formula & space group & case & method & remark & result \\
\hline
Ta-Nb-Mo compound TaNb₂Mo₉ & Immm & - & r²SCAN+SOC & doubtful: it includes the strain energy of another functional's geometry & mixing enthalpy with respect to Fm3̄m NbMo₃ and Fm3̄m TaMo₃ -0.129 meV per atom \\
titanium vanadium carbide (TiV₂C₂) & Immm & - & HISS & - & density of states within about 0.2 eV of the Fermi energy 0.287 states/eV per atom \\
Ti5Sn2 & C2/m & - & r²SCAN & - & cell length a 9.732 Å; b 3.805 Å; cell parameter along the c axis 6.886 Å \\
Zr4Ag3 & I4/mmm & - & PET-MAD-S 1.6 (machine-learned potential) & - & bulk modulus B_0 96 GPa \\
Mg-Zn compound Mg₅Zn₄ & I4/mmm & - & LDA & - & density of states within about 0.4 eV of the Fermi energy 0.357 states/eV per atom \\
Ba-Pd-Cu compound BaPd₂Cu₃ & P6/mmm & Au replacing Pd, 1-in-12 replacement & r²SCAN+SOC & - & density of states within about 0.4 eV of the Fermi energy 0.284 states/eV per atom \\
francium sodium iodide (Fr₂Na₃I₅) & C2/m & (010)-oriented surface, d_slab = 7.4 Å & HSE06 & - & conduction band minimum below the vacuum level 1.91 eV \\
La2AgCu & Pmn21 & (010) surface, 15.0 Å film & HSE12 & doubtful: it includes the strain energy of another functional's geometry & specific surface energy 0.95 J/m² \\
cadmium gallium aluminum oxide (CdGa₅Al₅O₁₆) & Cm & Sn replacing Ga (site 3 of 4), 1-in-5 replacement & HSE06 & doubtful: it includes the strain energy of another functional's geometry & substitution energy 3.40 eV \\
tungsten titanium oxide (WTiO₄) & P2₁2₁2 & (100)-oriented surface, d_slab = 11.6 Å & HSE06 & - & computed E_gap 0.00 eV \\
CrRuFeGe & R3m & neutral Ru vacancy, 32-atom cell & r²SCAN & doubtful: the cell isn't fully relaxed & total magnetization of the cell 0.829 μ_B; highest spin moment of any atom 3.080 μ_B \\
monoclinic FeAsO₄ & - & Co replacing Fe, 1-in-8 replacement & r²SCAN & not the ground state & substitution energy 1.60 eV \\